DFT results

Within PBE0@PBE, elpasolite CLLC is found to have a calculated band gap of 7.3 eV.
KCaCoF6 [P1] was studied in PBE+U, where its unit cell dimension a equals 5.353 Å, its unit-cell parameter b equals 9.574 Å and its c-axis length equals 9.630 Å.
Experiment gives NbN (P-6m2) a = 2.95 Å (WC type, Nb-rich limit of homogeneity range). Experiment gives NbN (cubic, Fm-3m) a density of 8.36 g/cm³ (theoretical (X-ray) density). Within DFT-PBEsol, WC-type niobium nitride is found to have a density ρ of 8.341 g cm⁻³, a mean NN distance of 2.215 Å, a unit cell dimension a of 2.934 Å, a c-axis length of 2.856 Å and a closest interatomic contact involving niobium of 2.215 Å.
Within DFT-r2SCAN, CuGaSiO4 [Cc] (+0.5% biaxial strain in the (001) plane) is found to have a longest Si–X distance (X = first-shell neighbor) of 1.691 Å and a lattice strain Δd/d0 of the (001) planes of -0.325 %.
Within DFT (LDA), ordered GaP₀.₅Sb₀.₅ [P3m1] (at 3 GPa) is found to have a V/N of 23 Å³ per atom.
KCaI3 [P4/mbm] was studied in PET-MAD-S 1.6 (machine-learned potential), where its softest optical mode frequency at q = 0 (negative if unstable) equals -38.16 1/cm.
Within PET-OMat-S (machine-learned potential), FePd₆Ag [P4/mmm] is found to have a V/N of 15 Å³ per atom.
corundum-type titanium(III) oxide [R-3c] (under biaxial strain of +2% in the (10-10) plane) was studied in MACE-MPA-0 (machine-learned potential), where its strain energy equals 5.609 meV/atom and its average in-plane stress (tensile positive) equals 4.481 GPa.
Within DFT-PBEsol, Ni₄ZnO₅ [Immm] is found to have a magnetic moment of 0.6 μB/atom.
CaMg₉Co₂ [P6/mmm] (under uniaxial strain of +1.6% in the [1-100] direction) was studied in DFT-PBEsol, where its V/N equals 22 Å³ per atom.
Within PET-OMAD-S (machine-learned potential), ordered W₀.₇₅Mo₀.₂₅O₃ [P4] (under biaxial strain of -0.5% in the (001) plane) is found to have a strain energy of 0.302 meV/atom and an average in-plane stress (tensile positive) of -0.727 GPa.
Within TPSS, Ni₃Cu₃Sn₂ [Pmm2] (under biaxial strain of +1% in the (001) plane) is found to have a density of states within about 0.2 eV of the Fermi energy of 0.537 states/eV per atom.